Calculated properties

[PET-OMat-S (machine-learned potential)] Rh2Au2CTe (P4mm) (remark: doubtful: it includes the strain energy of another functional's geometry): enthalpy of formation = 0.63 eV per atom
[MACE-MPA-0 (machine-learned potential)] HfTiS4 (P21/m): lowest zone-center optical phonon frequency (negative if imaginary) = 65.20 cm^-1
[PBE0] InGa2As3 (Imm2): calculated bandgap = 1.83 eV
[DFT (PBEsol)] Sn3Ge13 (P3m1): calculated bandgap = 0.00 eV
[DFT (PBEsol)] MgZnPI (P3m1), pressurized to 4 GPa: calculated bandgap = 0.94 eV
[DFT (LDA)] YCd2Si2 (P-3m1): mean atomic volume = 21.1 A^3/atom
[DFT (PBEsol)] GaAl3As3Sb (Ima2): calculated bandgap = 0.46 eV
[PBE0@PBE] hafnium germanate (Pc): calculated smallest direct gap = 6.291 eV
[DFT (PBEsol)] CoNiSi4 (P4/mmm), -2.4% [100] uniaxial strain: c = 5.419 Å, crystal density = 5.083 g/cc, ⟨dNN⟩ = 2.291 Å, shortest bond length from Co to its first coordination sphere = 2.280 Å, longest center-to-vertex distance in the Co coordination polyhedron = 2.297 Å, mean transverse strain ε_trans = 0.754 %
[DFT (PBE)] tetragonal lead titanate, +1.5% [100] uniaxial strain: E(ε) − E(0) = 1.131 meV per atom, σ_uniaxial (tensile > 0) = 1.730 GPa
[DFT (PBE)] tungsten diselenide, two-dimensional crystal: CBM depth below vacuum = 3.55 eV
[PET-OMat-S (machine-learned potential)] MoCrB8 (C2/m) (remark: without LO-TO splitting): top zone-centre optical mode = 866 cm^-1
[Tersoff (force field)] GeSi3 (Cm), +0.5% [100] uniaxial strain: mean atomic volume = 20.7 A^3/atom
[DFT (PBE)] BaSr2MgGe2O8 (P-3m1): calculated smallest direct gap = 3.753 eV
[DFT (PBE)] Mo2S3Te, two-dimensional crystal, under an in-plane biaxial strain of -1.5%: CBM depth below vacuum = 3.79 eV
[revPBE] TaNbW2O8 (Pm), +3% uniaxial strain along [001], other dimensions held: density of states within about 0.4 eV of the Fermi energy = 0.391 states/eV per atom
[DFT (r2SCAN)] SbNbS4 (Cm): density of states within about 0.2 eV of the Fermi energy = 0.184 states/eV per atom
[vdW-DF] Be4ReGa (F-43m), +3% uniaxial strain along [111]: density of states within about 0.2 eV of the Fermi energy = 0.509 states/eV per atom
[rSCAN] skutterudite LaRu4P12 (remark: doubtful: it includes the strain energy of another functional's geometry): enthalpy of formation = -0.76 eV per atom
[DFT (PBE)] In3GaN4 (Cm), -1.2% biaxial strain parallel to (001): calculated bandgap = 0.00 eV
[DFT (PBE)] TiZrN2 (P-6m2), on the lattice of HfZrN2: net spin moment = 0.15 μB per atom
[PET-OMAD-S (machine-learned potential)] Tl-2201 (I4/mmm), -0.5% [001] uniaxial strain: E(ε) − E(0) = 0.108 meV per atom, σ_uniaxial (tensile > 0) = -0.449 GPa
[PET-OMat-S (machine-learned potential)] Al4PAsSb2 (Pm): lowest zone-center optical phonon frequency (negative if imaginary) = 61.00 cm^-1
[DFT (LDA)] hafnium ditelluride (P-3m1), pressurized to 8 GPa: density of states within about 0.2 eV of the Fermi energy = 0.334 states/eV per atom, mean Fermi speed = 6.690 10⁵ m/s